First-principles data

Task: estimate the DFT-r2SCAN result for an O vacancy near the interface of amorphous HfO2 on amorphous In3GaZn2O8 (6.4 Å into the amorphous In3GaZn2O8 from interface 1, at a site bonded to 1 Ga + 2 In + 1 Zn) (remark: one site in one model; a metastable level in HSE06; the glass itself may hold the carrier; not converged with the cell's size; the same calculation in HSE06 missed its lab check).
Answer: Fermi level above the amorphous In$_3$GaZn$_2$O$_8$ VBM at which charge states +1 and 0 have equal formation energy 1.08 eV

Q: What does HISS give for an O vacancy near the interface of amorphous Al2O3 on amorphous In3GaZn2O8 (3.2 Å into the amorphous Al2O3 from interface 2, at a site bonded to 3 Al) (remark: one site in one model; one charge is only metastable; the same calculation in HSE06 missed its lab check)?
A: The Fermi level above the amorphous In$_3$GaZn$_2$O$_8$ VBM at which charge states +1 and 0 have equal formation energy is 3.38 eV.